DFT results

We ran PBE0-D3(BJ) on the gas-phase reaction SiH4 + NH3 → SiH3(NH2) + H2 and found that its imaginary frequency of the transition state (absolute value) is 1365 cm-1, its N-H distance of the breaking bond at the TS is 1.193 Å, its Si-H distance of the breaking bond at the TS is 1.882 Å, its transition-state H-H bond length (bond being formed) is 1.169 Å and its d(Si-N) of the forming bond in the transition state is 1.877 Å. When the gas-phase reaction Al(tBu)Cl2 → AlHCl2 + Me2C=CH2 is calculated with PBE0-D3(BJ), the imaginary frequency of the transition state (absolute value) is 786 cm-1, the C-H distance of the breaking bond at the TS is 1.664 Å, the Al-C distance of the breaking bond at the TS is 2.094 Å and the d(Al-H) of the forming bond in the transition state is 1.661 Å.